Calculated properties

## amorphous phase of InGaZnO4 (3 K/ps quench), O atom (bonded to 1 In and 2 Ga; 3.15 Å from the defect) at interstitial H (charge +1; as a hydroxyl; nearest metals Zn at 2.4 Å, In at 2.6 Å, In at 2.7 Å, In at 2.8 Å and In at 2.8 Å)
LAK on r²SCAN geometries results
remark: such values missed their lab check; a learned potential made the glass
C_Q (e²qQ/h) of ¹⁷O: 4.11 MHz